Calculated properties

formula & space group & method & remark & energy of mixing from PbSe and SnSe in the Fm-3m structure [meV/atom] \\
\hline
cubic Pb$_3$Se$_4$Sn & #221 & AM05 & doubtful: the cell and its end members may not have kept one structure & 5.631 \\